DFT results

Calculations on NaAlO2 (P21/c) with GGA-PBEsol yield a magnetic moment per atom of 0.00 Bohr magnetons per atom.
With r²SCAN+rVV10, we obtain for NdTeSe (P4/nmm) (remark: 4f moments left out) a magnetic moment per atom of 0.00 Bohr magnetons per atom.
With r²SCAN, we obtain for CaPtGa (Pnma) a magnetic moment per atom of 0.00 Bohr magnetons per atom.
With r²SCAN, we obtain for Bi2SnS4 (Pnma) a magnetic moment per atom of 0.00 Bohr magnetons per atom.
Calculations on (SF3)(BF4) (P3) with r²SCAN+rVV10 yield a magnetic moment per atom of 0.00 Bohr magnetons per atom.
With r²SCAN+rVV10, we obtain for LaAlN2 (I-42d) a magnetic moment per atom of 0.00 Bohr magnetons per atom.
With r²SCAN, we obtain for Ag2Sn2Si3As6 (I-42m) a magnetic moment per atom of 0.00 Bohr magnetons per atom.
With r²SCAN, we obtain for Ba3Bi4O12 (Im-3m) a magnetic moment per atom of 0.00 Bohr magnetons per atom.
With r²SCAN+rVV10, we obtain for LiIn2S4 (Fd-3m) a magnetic moment per atom of 0.14 Bohr magnetons per atom.
With r²SCAN, we obtain for NaCd14In (Amm2) a magnetic moment per atom of 0.00 Bohr magnetons per atom.
Calculations on ScInTe2 (R-3m) with r²SCAN yield a magnetic moment per atom of 0.00 Bohr magnetons per atom.
Calculations on SmNiP (P6_3/mmc) with r²SCAN (remark: 4f moments left out) yield a magnetic moment per atom of 0.00 Bohr magnetons per atom.
Calculations on In2Ga2AsP3 (C2) with HSE yield a magnetic moment per atom of 0.00 Bohr magnetons per atom.
With GGA-PBEsol, we obtain for W4Mo2O15F3 (P-3m1) a magnetic moment per atom of 0.00 Bohr magnetons per atom.
Calculations on In(TeO3)Br (Pmn2_1) with r²SCAN yield a magnetic moment per atom of 0.00 Bohr magnetons per atom.
With r²SCAN, we obtain for Y11Fe12C18 (I4/mmm) (remark: the magnetic order is undecided) a magnetic moment per atom of 0.00 Bohr magnetons per atom.